{"formula": "LaTcRh2Si2", "sg": "Cmmm", "xc": "r²SCAN", "theoretical density [g/cm^3]": 8.21, "crystal binding energy relative to isolated atoms [eV/atom]": 5.93, "electronic DOS g(E_F) [per eV per atom]": 0.501}
{"formula": "NaPtIn", "sg": "P-62m", "xc": "PBE", "heat of formation [eV/atom]": -0.35}
{"formula": "Li2ZnSnTe4", "sg": "I-4", "xc": "r²SCAN", "theoretical density [g/cm^3]": 4.66, "E_hull (compound itself excluded from the hull) [meV atom⁻¹]": -17, "crystal binding energy relative to isolated atoms [eV/atom]": 2.80}
{"formula": "Ag3SeBr", "sg": "P2_1/m", "xc": "r²SCAN+rVV10", "average volume per atom [Å³ per atom]": 21.6}